Task: estimate the SevenNet-0 (machine-learned potential) result for AuPtPdTi (#119).
Answer: C44 71.13 GPa, Hill-averaged Poisson ratio 0.392, longitudinal wave velocity of the polycrystalline aggregate 4.196 km/s, transverse acoustic velocity v$_{T}$ in polycrystalline form 1.770 km/s and Debye temperature from elastic wave velocities 237.0 K